Simulation summary

r2SCAN run on Ti7SiN8 [Fm-3m], boron interstitial finished: effective volume of one added boron atom = 11.8 Å3, change in total magnetic moment of the cell on adding one B atom = 0.00 Bohr magnetons